Calculated properties

Crystal  Space group  Case  Functional  Computed energy band gap [eV]  observed
B2AsN  P-4m2, tetragonal  +1.5% (001) biaxial strain  GFN1-xTB (tight binding)  1.9  -
La2Hf2O5Se2  I4/mmm, tetragonal  -  PBEsol  1.7  -
Mg4RhAg  P4/mmm, tetragonal  at 4.5 GPa  HISS+SOC  0.0  -
A15 Ta3Au  -  -0.5% (001) biaxial strain  HSE06  0.0  unstrained Ta3Au (A15, Pm-3n): band gap = 0 eV (a metal, no gap)